Compound & Symmetry & System & Method & Remark & Result \\
\hline
non-crystalline In–Ga–Zn oxide with [In]:[Ga]:[Zn] = 5:1:6 & - & In atom (bonded to 5 O at 2.09 to 2.31 Å), non-defective cell, melt-quench realization 2 & r²SCAN & such values missed their lab check, which had only other elements; a learned potential made the glass & C_Q(¹¹⁵In) 336 MHz; quadrupolar asymmetry parameter η$_Q$ 0.42 \\
a-InGaZnO$_4$ (cooling rate 3 K/ps) & - & Zn atom (bonded to 3 O; to 4 O without the defect; 2.83 Å from the defect) at interstitial H (charge -1; as a hydroxyl; nearest metals In at 2.5 Å, In at 2.5 Å, In at 2.7 Å, Zn at 2.8 Å and Zn at 2.8 Å) & r²SCAN & not checked against measurements; a learned potential made the glass; it may ionize in a larger cell; metals trap two of the electrons, and in HSE06 such forms are almost never as stable as charge +1; includes a lasting rearrangement of the glass; without the cell's charged background, about 0.2 eV higher per unit of positive charge; with the core hole its sign may differ & Zn 1s binding energy shift in the initial-state approximation, relative to the Zn mean in the pristine film 0.79 eV; initial-state Zn 1s core-level shift (CLS) from the same atom's binding energy in the pristine structure 0.87 eV \\
baddeleyite-type HfO$_2$ & - & aluminum at the hafnium position complexed with fluorine at the oxygen position (Al$_{\mathrm{Hf}}$–F$_{\mathrm{O}}$), charge +1, spin 1/2, on the O site with 3 Hf at a mean 2.08 Å, about C1 symmetry, nucleus: O with 3 Hf at 2.05 to 2.15 Å, 2.67 Å from the atom with the most spin & HSE & a lower, rearranged state exists; the sign means little, as η is near 1 & ¹⁷O quadrupolar coupling constant C$_Q$ 0.61 MHz; electric field gradient asymmetry parameter 0.96 \\
gas-phase ion-pair formation e⁻ + InMe2(O2CH) → InMe2⁺ + O2CH⁻ + e⁻ & - & - & PBE0-D3(BJ)//ωB97X-D3(BJ) & not checked against measurements & reaction threshold energy from thermochemistry at 0 K 6.94 eV \\
a regular Si-O bond near the interface of amorphous La2O3 on amorphous SiO2 & - & 2.7 Å into the amorphous SiO2 from interface 1, total charge 0, reaction: Si-O + H2O → Si-OH + H-O & r2SCAN + harmonic transition-state theory & one path at one site in one model; more than one step, with one saddle converged; only H's modes are counted, with one too many at the saddle; no tunnelling; not checked against measurements & hydrogen-to-deuterium isotope effect on the forward reaction rate at 125 °C 1.0; hydrogen-to-deuterium isotope effect on the forward reaction rate at 400 °C 1.0; reverse H/D kinetic isotope effect at 125 °C 0.9; reverse H/D kinetic isotope effect at 400 °C 0.9 \\
the gas-phase dissociative electron attachment e⁻ + RuI(CO)3 → Ru(CO)3 + I⁻ & - & - & B2GP-PLYP-D3(BJ)//ωB97X-D3(BJ) & not checked against measurements & reaction threshold energy from thermochemistry at 0 K -0.58 eV \\
amorphous In-Ga-Zn oxide (In:Ga:Zn = 10:1:1) & - & O atom (bonded to 3 In; 3.23 Å from the defect) at an O vacancy holding one H (charge -1; as H on metal; the missing O was bonded to 3 In; nearest metals In at 2.1 Å, In at 2.2 Å, In at 2.3 Å, In at 2.6 Å and In at 3.6 Å) & LAK on r2SCAN geometries & such values missed their lab check; a learned potential made the glass; it may ionize in a larger cell; metals trap two of the electrons, and in HSE06 such forms are almost never as stable as charge +1 & NQCC C_Q for ¹⁷O 3.52 MHz \\
wurtzite GaN & P63mc & Mn on Ga's site, charge 0, spin 2, about C3v symmetry, nucleus: Ga with 4 N at 1.94 to 1.95 Å, 4.5 Å from the atom with the most spin, mean of 3 alike & PBEsol on HSE06 geometries & the isotropic part lacks core polarization & Fermi contact term for ⁶⁹Ga 0.27 MHz; dipolar hyperfine coupling T(⁶⁹Ga) (A∥ = A$_{iso}$ + 2T) 0.20 MHz \\
the gas-phase dissociation RuF(NH2)⁻ → RuF⁻ + NH2 & - & - & ωB97M-V//ωB97X-D3(BJ) & not checked against measurements & ΔE$_{diss}$(0 K) 3.68 eV \\
Si-terminated C49-TiSi$_2$(021) (unit cell with a < c < b) with an adsorbed layer of CH$_3$ & - & slab area 1.36 × 10⁻¹⁴ cm² per cell & optB88-vdW//rev-vdW-DF2 & not checked against measurements & average adsorption energy per adsorbate at a coverage of 0.7 nm⁻² (negative if bound) -2.64 eV; average adsorption energy per adsorbate at a coverage of 3.7 nm⁻² (negative if bound) -2.50 eV; average adsorption energy per adsorbate at a coverage of 5.2 nm⁻² (negative if bound) -2.45 eV; average adsorption energy per adsorbate at a coverage of 7.4 nm⁻² (negative if bound) -2.37 eV; average adsorption energy per adsorbate at a coverage of 8.8 nm⁻² (negative if bound) -2.22 eV \\
non-crystalline In–Ga–Zn oxide with [In]:[Ga]:[Zn] = 2:1:1 & - & O atom (bonded to 1 In and 2 Zn; 2.18 Å from the defect) at an O vacancy (charge +2; the missing O was bonded to 1 In, 1 Ga and 2 Zn; nearest metals Zn at 1.9 Å, In at 2.4 Å, Zn at 2.8 Å, Ga at 2.8 Å and Ga at 3.6 Å) & r²SCAN & not checked against measurements; a learned potential made the glass; includes a lasting rearrangement of the glass; without the cell's charged background, about 0.2 eV higher per unit of positive charge; with the core hole its sign may differ & O 1s binding energy shift in the initial-state approximation, relative to the O mean in the pristine film -0.17 eV; initial-state O 1s core-level shift (CLS) from the same atom's binding energy in the pristine structure 0.19 eV \\
gas-phase reaction BCl2(NHiPr) → BCl2(NH2) + propene & - & - & CCSD(T)//PBE0-D3(BJ) & not checked against measurements & one-step activation enthalpy at 298 K 331.9 kJ mol⁻¹ \\
dissociative attachment of a free electron to GaH$_2$(PH$_3$) (gas phase, products GaH(PH$_3$)⁻ and H) & - & - & r2SCAN-D4//ωB97X-D3(BJ) & not checked against measurements & reaction threshold energy from thermochemistry at 0 K 1.70 eV \\
gas-phase dissociative ionization e⁻ + AcOEt → CH3CHOC(O)CH3 + H⁺ + 2 e⁻ & - & parent molecule: ethyl acetate & r2SCAN-D4//ωB97X-D3(BJ) & - & reaction threshold energy from thermochemistry at 0 K 17.47 eV \\
amorphous SiO$_2$ with 4.1×10¹⁴ OH/cm² & - & reaction Ru(PhEt)(Et-chd) → Ru(PhEt)* + Et-chd (Ru(PhEt)(Et-chd) = (1-ethyl-1,4-cyclohexadiene)(ethylbenzene)ruthenium) at a full inhibitor layer of (dimethylamino)trimethylsilane (bound by SiMe3(NMe2) + H* → SiC3H9* + C2H7N; 2.8 per nm²), less one molecule per cell,, in-plane cell area 1.45 nm², pressure of the gas 10 Pa & transition-state theory on r2SCAN+rVV10 & not checked against measurements; a spectator ligand has slipped on or left its metal; from a constrained structure, not a true saddle; one patch of a glass that a learned potential made; the constraint may raise the top; the slab has a lower form; the top is only rough; with estimated vibrations & log10 of the site-normalized net reaction rate in s⁻¹ at 150 °C, with competing channels neglected -31.2; log10 of the site-normalized net reaction rate in s⁻¹ at 250 °C, with competing channels neglected -25.7; log10 of the site-normalized net reaction rate in s⁻¹ at 350 °C, with competing channels neglected -21.9 \\
gas-phase reaction Co(acac)2 + HF → CoF(acac) + Hacac & - & acac: acetylacetonato & transition-state theory on ωB97M-V//PBE0-D3(BJ) & not checked against measurements; the saddle lies below the separated products; the barrier from the reactants' complex may be much higher & log10(k′/s⁻¹), with k′ the pseudo-first-order rate constant at 100 Pa co-reactant and 200 °C 1.3; log10(k′/s⁻¹), with k′ the pseudo-first-order rate constant at 100 Pa co-reactant and 300 °C 2.8; log10(k′/s⁻¹), with k′ the pseudo-first-order rate constant at 100 Pa co-reactant and 400 °C 2.9 \\